[r²SCAN] Si dangling bond (backed by three O) with added NH2 near the interface of SiO2 on Si0.5Ge0.5(001) strained to Si, 3.2 Å into the amorphous SiO2 from interface 2 (remark: one site in one model; its depth differs with its charge; this method missed its lab check): N-H bond distance, charge state 0 = 1.008 Å, harmonic N–H stretching wavenumber in charge state 0 = 3602 cm⁻¹, anharmonic N-H stretch wavenumber, charge state 0 = 3456 cm⁻¹, harmonic N-D stretch wavenumber at charge state 0 = 2632 cm⁻¹, anharmonic N-D stretching frequency, charge state 0 = 2554 cm⁻¹
[r²SCAN] regular Si-Si bond with added NH near the interface of Si4O5N2 on Si(001), 0.1 Å into the amorphous Si4O5N2 from interface 2 (remark: one site in one model; the passivant doesn't stay bonded at the defect; the defect moves or rebonds away from this site; this method missed its lab check): N-H bond distance, charge state 0 = 1.017 Å, harmonic N–H stretching wavenumber in charge state 0 = 3460 cm⁻¹, anharmonic N-H stretch wavenumber, charge state 0 = 3302 cm⁻¹, harmonic N-D stretch wavenumber at charge state 0 = 2529 cm⁻¹, anharmonic N-D stretching frequency, charge state 0 = 2443 cm⁻¹
[r²SCAN] an N vacancy with added H near the interface of Si3N4 on Si(001), 0.3 Å into the amorphous Si3N4 from interface 1 (remark: one site in one model; the passivant doesn't stay bonded at the defect; this method missed its lab check): N-H bond distance, charge state +2 = 1.029 Å, harmonic N–H stretching wavenumber in charge state +2 = 3195 cm⁻¹, anharmonic N-H stretch wavenumber, charge state +2 = 2946 cm⁻¹, harmonic N-D stretch wavenumber at charge state +2 = 2335 cm⁻¹, anharmonic N-D stretching frequency, charge state +2 = 2203 cm⁻¹